## O vacancy with added H near the amorphous La<sub>2</sub>O<sub>3</sub>/amorphous SiO<sub>2</sub> interface, a-La<sub>2</sub>O<sub>3</sub> side of interface 1, d = 6.1 Å
r²SCAN results
remark: one site in one model; a metastable level in HSE06; the passivant doesn't stay bonded at the defect; its depth differs with its charge; the same calculation in HSE06 missed its lab check
transition level above valence band of amorphous La2O3 (+3/+2): 2.69 eV